## Pd2 Ta3 (space group No. 139), +3% biaxial strain parallel to (100)
GGA-PBEsol results
density of states within about 0.2 eV of the Fermi level: 0.715 states/eV per atom
energy relative to the unstrained cell: 11.74 meV/atom
mean in-plane stress, positive in tension: 2.801 GPa

## barium orthosilicate (Ba2SiO4) (space group No. 11)
r2SCAN50 results
computed smallest direct gap: 9.173 eV

## TaCo2 (space group I41/amd)
r²SCAN results
remark: doubtful: it includes the strain energy of another functional's geometry
energy of formation: -0.08 eV/atom

## ZrTaMo2S8 (space group Pmm2), +2% biaxial strain in the (010) plane
r²SCAN results
density of states within about 0.4 eV of the Fermi level: 0.494 states/eV per atom

## Mo1 Re1 S4 (space group No. 187)
LAK results
density of states within about 0.2 eV of the Fermi level: 0.338 states/eV per atom
spin polarisation near the Fermi level: 96.92 %
largest spin moment on one atom: 1.017 μB

## Ir1 Ti3 (space group No. 225)
r²SCAN results
remark: not the ground state
net moment: 0.71 μB/atom

## Cd1 Hg3 Te4 (space group No. 31), -0.75% biaxial strain parallel to (001)
M06-SX results
computed band gap: 0.47 eV

## PbHgS2 (space group Amm2), at 4 GPa
rev-vdW-DF2 results
volume: 22.0 Å³/atom

## CrAuTe4 (space group P2/m)
HSE results
density of states within about 0.4 eV of the Fermi level: 0.199 states/eV per atom
largest spin moment on one atom: 3.258 μB

## Ge2Te3 (space group P-31m), +1.5% uniaxial strain along [0001]
LDA results
density of states within about 0.2 eV of the Fermi level: 0.429 states/eV per atom

## Sr3Au2Fe2O5Se2 (space group I4/mmm)
r²SCAN results
volume: 16.2 Å³/atom

## KBaAs (space group F-43m)
CAM-B3LYP results
computed smallest direct gap: 4.561 eV
shear modulus (Hill average): 13.09 GPa
Young's modulus (Hill average): 33.34 GPa
elastic constant C11: 48.02 GPa
elastic constant C12: 12.87 GPa
elastic constant C44: 10.73 GPa

## BeCd3S4 (space group I-42m), +2% uniaxial strain along [110]
TASK results
computed band gap: 3.11 eV

## Nb2GeO6 (space group C2/c)
r²SCAN results
energy of formation: -2.58 eV/atom

## TiAg2Al (space group Fm-3m)
LDA results
computed band gap: 0.00 eV

## C6H13ClN2 (space group No. 36), at a pressure of 2 GPa
HSE06+D3(BJ) results
remark: doubtful
hole mass (harmonic mean over directions): 5.550 m_e